With r2SCAN+rVV10//rev-vdW-DF2, we obtain for loss of a C atom from CHC* to the Al/Rh-terminated RhAl(110) surface, leaving CH* + C* (remark: not checked against measurements) a ΔE_rxn (species adsorbed separately) of 1.55 eV. Calculations on initially bare amorphous InGaZnO4, after replacing 12.0 O per nm² by S (1.16 nm² cell) with r2SCAN+rVV10 (remark: a rebuilt layer, which a real surface needn't reach; one patch of a glass that a learned potential made; the slab may be too thin) yield a pre-modification mean Bader charge of surface Zn that becomes bonded to 3 added S of 1.30 e, a mean atoms-in-molecules (AIM) Bader charge after the modification for surface Zn having 3 added S in its coordination shell of 1.07 e, a mean Zn–O back-bond length before modification, for back bonds that stay intact, surface Zn bonded to 3 of the added S of 1.974 angstrom and a dbb(Zn–O), mean over intact back bonds, after modification, surface Zn bonded to 3 added S of 1.985 angstrom. With r2SCAN+rVV10, we obtain for the reaction Si-O + H2O → Si-OH + H-O of one molecule with one Si-O bond in densified glassy SiO₂ (at one 1.61 Å bond picked as typical, with the attacked Si bonded to 4 O, and the leaving O to 2 Si at an angle of 143° to the bond) (remark: not checked against measurements; the glass is a bond-switching model; other bonds change too) an E(pre-reaction complex) − E(empty glass) − E(free molecule) of 0.34 eV. With HSE06, we obtain for a pair made of a germanium-site vacancy and silicon replacing germanium in rutile GeO₂ (in its lowest form at each charge) (remark: the supercell may bias an open shell's anisotropy; not checked against measurements) a lowest principal value of the elastic dipole tensor for q = -2, EF = E_VBM (positive = expansive) of -7.3 eV, a middle of the three eigenvalues of the elastic dipole P, charge state q = -2, Fermi level pinned at the VBM, P > 0 for expansion of 4.9 eV and a P1 in the -2 charge state for EF = Ev (elastic dipole principal values ordered P1 ≥ P2 ≥ P3, positive for dilatation of the crystal) of 8.4 eV.